Computed values

| compound | symmetry | theory | remark | mixing enthalpy with respect to Cm Hf2PtSe4Te2 and Cm Hf2PtSe4S2 [meV per atom] |
|---|---|---|---|---|
| Hf2PtSe4TeS | Cm, #8 | HSE06+D3 | doubtful: the cell and its end members may not have kept one structure | -21.55 |